Crystal, Space group, Functional, Result
orthorhombic In2Cs2Cl5, Imma, r2SCAN+rVV10, mean Bader basin volume (Cs) 40.8 Å³; mean Bader basin volume (In) 28.5 Å³; mean Bader basin volume (Cl) 33.3 Å³
tetragonal Zn4ScCa3, P4/mmm, r2SCAN, bulk modulus 45 GPa
C6H5N3O3, P21/c, r2SCAN+rVV10 shifted to the HSE06 gap, onset of direct absorption at 1 per μm 3.85 eV; theoretical onset above band gap 0.04 eV; onset of direct absorption at 10 per μm 4.86 eV; direct absorption at 589 nm 0.00 per μm; efficiency of an ideal solar cell 0.5 μm thick by direct absorption 0.2 %
rhombohedral Au3Mg2Sc2, R-3m, r2SCAN, states at the Fermi level per eV per atom of its element (Sc 3d) 1.08; states at the Fermi level per eV per atom of its element (Au 5d) 0.057